compound	symmetry	theory	ε_1 at 633 nm	ε_2 at 633 nm
La5MgS8	I-4, #82	r2SCAN	6.6	1.2
Rh3B	Cmcm	r2SCAN	-13	27
Ti2PdCu2	P4/nmm, #129	r2SCAN	4.6	22
Au4SnSb3	Pm-3m, #221	r2SCAN	-28	26
La3Ag4Sn4	Immm, #71	r2SCAN	6.7	20
Pd2Au3Al2	C2/m	r2SCAN	-12	10
Y2MgRuC	P4/mmm, #123	r2SCAN	0.02	21
BaMgRu2Ge2	P4mm, #99	r2SCAN	7.8	13
La6Ge2SiTe3	C2/m, #12	r²SCAN+rVV10	6.1	6.9
Zr6AgIn5	Cmmm, #65	r2SCAN	2.0	15
VCrZn4	F-43m	r2SCAN	18	26
SrAcZn2	Fm-3m, #225	r2SCAN	-4.6	21